First-principles data

[r²SCAN+rVV10] KGaSe2 (C2/c): ε_s = 7.6
[r2SCAN] MgAs2P2 (P21/c): ε_s = 12.8